Computed values

BaCa3Ru4O12 (Pm) | MS-PBEl (remark: doubtful: it includes the strain energy of another functional's geometry) | energy of mixing ΔE$_{mix}$ (reference states: CaRuO$_{3}$ and BaRuO$_{3}$, both in space group Pnma) -4.850 meV/atom